{"compound": "hydroxylated w-ZnO(0001) with a bridging OH coverage of 5.6 nm⁻²", "system": "O atom (in C2H5O3Zn; bonded to C and O) of the adsorbed product of the step O-ZnEt* + O3 → O-Zn(OOOEt)* (earlier: ZnEt2 binds at O-H and loses Et as C2H6), coverage 0.92 per nm²", "method": "r2SCAN ΔSCF on r2SCAN+rVV10 geometries", "remark": "its lab check passed, but had no case like this; the slab has an unscreened polarization field; the slab's own field lowers the top's lines by roughly 0.2 eV against the substrate's; the product may have lower forms", "O 1s XPS shift due to initial-state effects, measured from the substrate's own peak [eV]": 2.13}
{"compound": "F/a-Al2O3 at 7.2 F atoms nm⁻²", "system": "O atom (bonded to O and Al of the surface) of adsorbed atomic O, coverage 0.90 per nm²", "method": "r2SCAN ΔSCF on r2SCAN+rVV10 geometries", "remark": "its lab check passed, but had no case like this; one small patch, and a learned potential made the glass; the surface is metastable, as it has a lower form; a bond of the surface opens", "O 1s XPS shift due to initial-state effects, measured from the substrate's own peak [eV]": 0.79}
{"compound": "(101) face of alpha-cristobalite SiO2 carrying 4.9 hydroxyls per square nanometre as single silanols", "system": "O atom (in C7H12HfNO2; bonded to H, O and Hf; donating an H bond to O) of the adsorbed product of the step O-Hf(C5H5)(NMe2)2* + H2O2 → O-Hf(C5H5)(NMe2)(OOH)* + HNMe2 (earlier: HfCp(NMe2)3 binds at O-H and loses NMe2 as HNMe2), coverage 0.61 per nm²", "method": "r2SCAN ΔSCF on r2SCAN+rVV10 geometries", "remark": "not checked against measurements; the product may have lower forms", "initial-state part of the O 1s shift (relative to O bonded to H and O in gaseous H2O2) [eV]": 0.44}
{"compound": "OH/H-terminated Si(100)-(2×1) (one of each per dimer, all OH on the same side of the dimer row)", "system": "O atom (in O3Ru; bonded to Ru, and to Si of the surface; accepting an H bond from O) of reacted RuO4 (split into O2Ru (on Si) and 2 × O (on Si)), coverage 0.85 per nm²", "method": "r2SCAN ΔSCF on r2SCAN+rVV10 geometries", "remark": "not checked against measurements; other products may be lower", "O 1s initial-state shift vs. Ru-bound O in RuO4(g) [eV]": -3.19}